Computed values

AlGeO3 in P-31m, at 2.5 GPa by GW (G₀W₀@r2SCAN) => theoretical band gap 6.4 eV